Simulation summary

r²SCAN predicts that spinel MgY2S4 (Fd-3m, no. 227) (calculated at 300 K) has a phonon frequency at which cumulative κ_lat reaches 50% of the total of 46 cm-1 and a phonon frequency at which cumulative κ_lat reaches 90% of the total of 111 cm-1.
r²SCAN gives Tl3Ho5 (P63/mcm, no. 193) a bulk modulus of 60 GPa.
r2SCAN+rVV10 and r2SCAN gives Mg3BiSb (P3m1) a most intense Raman peak of 104 cm-1, an area % of the strongest Raman peak of 58, a Raman scattering efficiency of the most intense mode of 10000 ×10⁻⁹ per cm per sr, a combined scattering efficiency of all Raman-active modes of 18000 ×10⁻⁹ per cm per sr and an isotropic average of the electronic dielectric tensor of 12.81.
r2SCAN+rVV10 predicts that ZrP2S7 (Fddd, no. 70) (calculated at 300 K) has a phonon frequency at which cumulative κ_lat reaches 50% of the total of 33 cm-1 and a phonon frequency at which cumulative κ_lat reaches 90% of the total of 97 cm-1.
r2SCAN + SOC predicts that holes in CaMgO2 (Pnma) has a S at carrier concentration 1e+18 cm⁻³ and T = 600 K of 761 uV/K, a S at carrier concentration 1e+19 cm⁻³ and T = 600 K of 563 uV/K, a S at carrier concentration 1e+20 cm⁻³ and T = 600 K of 366 uV/K and a S at carrier concentration 1e+21 cm⁻³ and T = 600 K of 176 uV/K.
HSE06 + SOC gives conduction electrons in Bi6TeO12 (R-3, no. 148) a maximum S²σ/τ at 300 K of 16 ×10¹⁰ W/(m K² s), a maximum S²σ/τ at 600 K of 26 ×10¹⁰ W/(m K² s) and a maximum S²σ/τ at 900 K of 31 ×10¹⁰ W/(m K² s).
HSE06 + SOC predicts that conduction electrons in ordered AlSb0.75As0.25 (P-43m, no. 215) has a S at carrier concentration 1e+18 cm⁻³ and T = 300 K of -282 uV/K, a S at carrier concentration 1e+19 cm⁻³ and T = 300 K of -118 uV/K and a S at carrier concentration 1e+20 cm⁻³ and T = 300 K of -67 uV/K.
HSE06 + SOC predicts that ordered ZrSe0.5S1.5 (Pmn21, no. 31) has a Seebeck coefficient along a at zero doping and T = 900 K of -97 uV/K, a thermoelectric power of the undoped crystal parallel to the b axis at 900 K of -313 uV/K and a thermopower S (undoped, c direction, 900 K) of 950 uV/K.